DFT results

According to DFT (PBEsol), CuNbO₃(112̄0) [R3̄c] (7.7 Å film) has an electron affinity of 4.7 eV.
According to DFT-LDA, AlBN₂(112̄0) [P3m1] (5.7 Å film) has an electron affinity of 3.1 eV.
According to revTPSS, HfZrO₄(010) [Pc] (15.7 Å film) has an electron affinity of 3.3 eV.
According to DFT-LDA, Si₃Ge₂Sn(112̄0) [P3m1] (6.0 Å film, hydrogen-capped) has an electron affinity of 3.4 eV.
According to HSE06 hybrid DFT, an atomically thin sheet of Ga₂TeSe [P3̄m1] (3 layers) (remark: doubtful) has an electron affinity of 3.6 eV.
According to r2SCAN meta-GGA, an atomically thin sheet of ZrTiSeS₅ [Pm] (1 layer) (remark: doubtful) has an electron affinity of 5.2 eV.
In experiments on the (110) surface of AlSb (F-43m), the electron affinity is 3.6 eV (single crystal, (110) face, 300 K). At the DFT (PBEsol) level, AlSb(110) (10.9 Å film) shows an electron affinity of 4.4 eV.
According to HSE06@PBE, an atomically thin sheet of BiSbSTe₂ [R3m] (3 layers) (remark: doubtful) has an electron affinity of 4.2 eV.